Computed values

DD-RSH-CAM gives substitutional gallium on the indium site in InN a minimum Ga–N interatomic distance in charge state 0 of 1.99 Å and a gallium displacement from the lattice site in the 0 charge state of 0.01 Å.